zinc tin oxide ZnSn2O5 (space group #63); r²SCAN; calculated bandgap 1.63 eV
NbTaSrBa3O9 (space group #156); DD-PBE0; calculated bandgap 5.29 eV
YSbS3 (space group #11); HSE06; calculated bandgap 1.36 eV
Mg3CoMn6O16 (space group P3m1); HSE06 (remark: not the ground state); calculated bandgap 2.64 eV
rubidium potassium lanthanum chloride RbK2LaCl6 (space group #146), +1.5% uniaxial strain along [0001]; rev-vdW-DF2; calculated bandgap 4.64 eV
PtS2 (space group P63mc); r²SCAN+D3(BJ); calculated bandgap 1.07 eV; vs measured: PtS2 (P-3m1): band gap = 0.95 eV
hafnium zirconium tin carbide HfZrSnC (space group #187); r²SCAN+SOC; calculated bandgap 0.00 eV
intermetallic MnGa (space group #63), +1.2% shear strain between [100] and [010]; PBEsol+SOC; calculated bandgap 0.00 eV
intermetallic BaCuSn (space group #187), on the lattice of BaAuSn; HSE06; calculated bandgap 0.00 eV
Ga4HgSb4Te (space group #160); HISS; calculated bandgap 0.92 eV
SnPb5S2Te4 (space group Cm); HSE06; calculated bandgap 0.99 eV
Ag2TeI6 (space group #162); HSE06+D3; calculated bandgap 2.11 eV
barium yttrium gold sulfide Ba2YAu5S6 (space group #12), on the lattice of Ba2YAg5S6; HLE17; calculated bandgap 1.54 eV
tin carbide (space group #8); HSE06; calculated bandgap 0.00 eV
intermetallic CrFe2Pd2 (space group #139); HISS (remark: doubtful: the cell isn't fully relaxed); calculated bandgap 0.00 eV
barium lanthanum niobium oxide Ba2LaNbO6 (space group #12); HSE06; calculated bandgap 4.58 eV